Computed values

wurtzite gallium nitride, interstitial ruthenium (Ru_i), charge +1, spin 1/2, about Cs symmetry, nucleus: Ga with 4 N at 1.84 to 2.14 Å and 1 Ru at 2.28 Å, 2.28 Å from the atom with the most spin, mean of 2 alike by DD-PBE0 on HSE06 geometries (remark: this charge is never the stable one; the isotropic part lacks core polarization) -> isotropic ⁶⁹Ga hyperfine coupling a -16.9 MHz, axial ⁶⁹Ga hyperfine coupling b (A∥ = a + 2b) 3.07 MHz
zinc-blende gallium phosphide [F-43m, no. 216], gold-on-gallium substitution (Au_Ga), charge -1, spin 1/2, about Cs symmetry, nucleus: Ga with 4 P at 2.32 to 2.37 Å, 5.95 Å from the atom with the most spin by PBEsol on HSE06 geometries (remark: the isotropic part lacks core polarization) -> isotropic ⁶⁹Ga hyperfine coupling a 32.7 MHz, axial ⁶⁹Ga hyperfine coupling b (A∥ = a + 2b) 3.79 MHz
monoclinic gallium(III) oxide, beryllium-on-gallium substitution (Be_Ga), charge 0, spin 1/2, on the Ga site with 4 O at a mean 1.84 Å, about Cs symmetry, nucleus: Ga with 4 O at 1.83 to 1.87 Å, 3.36 Å from the atom with the most spin, mean of 2 alike by DD-PBE0 on HSE06 geometries (remark: the isotropic part lacks core polarization) -> isotropic ⁶⁹Ga hyperfine coupling a -2.69 MHz, axial ⁶⁹Ga hyperfine coupling b (A∥ = a + 2b) 0.42 MHz
zinc-blende gallium arsenide, vacancy-tin pair (V_Ga–Sn_Ga), charge 0, spin 1, about Cs symmetry, nucleus: Ga with 4 As at 2.44 to 2.47 Å, 4.58 Å from the atom with the most spin, mean of 2 alike by HSE06 (remark: probably depends on the cell's size; the isotropic part lacks core polarization) -> isotropic ⁶⁹Ga hyperfine coupling a -21.8 MHz, axial ⁶⁹Ga hyperfine coupling b (A∥ = a + 2b) 1.21 MHz